Simulation summary

harmonic transition-state theory on r²SCAN+rVV10//rev-vdW-DF2 predicts that the reaction cyclo[C(C(C)(CH3))CHCHC(CO)CHCH]* → cyclo[C(C(C)(CH2))CHCHC(CO)CHCH]* + H* on Ru(10-11) (remark: the same calculation in rev-vdW-DF2 missed its lab check on barriers) has a 200 °C forward rate constant, log10(k/s⁻¹) of 7.4, a 300 °C forward rate constant, log10(k/s⁻¹) of 8.4, a 400 °C forward rate constant, log10(k/s⁻¹) of 9.1 and a lg(k$_{rev}$/s⁻¹) at 300 °C, site-normalised, unit coverages of 3.4.

harmonic transition-state theory on optB88-vdW//rev-vdW-DF2 predicts that the reaction Rh(cod)(Cp)* → Rh(cyclo[CH2CH2CHCHCH2CHCHCH])(Cp)* + H* on Rh(111) precovered with 10.2 H per nm² (1.57 nm² cell, cod: 1,5-cyclooctadiene) (remark: the same calculation in rev-vdW-DF2 missed its lab check on clean surfaces' barriers; may be too fast, as any rise to the separated fragments isn't counted) has a 200 °C forward rate constant, log10(k/s⁻¹) of 7.3, a 300 °C forward rate constant, log10(k/s⁻¹) of 8.4 and a 400 °C forward rate constant, log10(k/s⁻¹) of 9.2.

harmonic transition-state theory on rev-vdW-DF2 gives ring opening of adsorbed cyclo[CCCH$_{2}$CH$_{2}$CCCH$_{2}$CH] to CCH$_{2}$CH$_{2}$CCCH$_{2}$CHC* on Ir(111) (remark: this method missed its lab check on barriers) a 200 °C forward rate constant, log10(k/s⁻¹) of 2.8, a 300 °C forward rate constant, log10(k/s⁻¹) of 4.6, a 400 °C forward rate constant, log10(k/s⁻¹) of 5.9 and a log10 of the reverse rate constant in s⁻¹ at 300 °C of -2.9.

harmonic transition-state theory on rev-vdW-DF2 predicts that BHN(CH$_{3}$)$_{2}$(a) → N(CH$_{3}$)$_{2}$(a) + BH(a) on the molybdenum (111) surface (remark: this method missed its lab check on barriers) has a 200 °C forward rate constant, log10(k/s⁻¹) of 6.0, a 300 °C forward rate constant, log10(k/s⁻¹) of 7.3, a 400 °C forward rate constant, log10(k/s⁻¹) of 8.2 and a lg(k$_{rev}$/s⁻¹) at 300 °C, site-normalised, unit coverages of 6.1.